## SrLaMgTaO6 in Pc, (010) slab
r²SCAN results
VBM depth below vacuum: 6.00 eV

## NiBe3Zn2 in R-3m
r²SCAN results
theoretical bandgap: 0.00 eV

## kesterite Cu2BeSnSe4
HSE06 results
theoretical bandgap: 1.30 eV

## lithium thallium calcium oxide (LiTlCa2O4) in I4/mmm
r2SCAN+rVV10 results
magnetic moment: 0.00 Bohr magnetons per atom

## Ag2GaAlO4 in P-3m1
the study of doping limits (r2SCAN, against HSE06's band edges) results
p-type doping limit above the VBM: -0.41 eV

## CuTiVO6 in P21
r²SCAN results
atomic volume: 10.0 Å^3/atom

## TlCaSn2(SO4)6 in R3
r2SCANh results
theoretical bandgap: 2.70 eV

## TaNb11Si11B in Amm2, (120) slab
PBEsol results
surface energy per unit area: 1.96 J m⁻²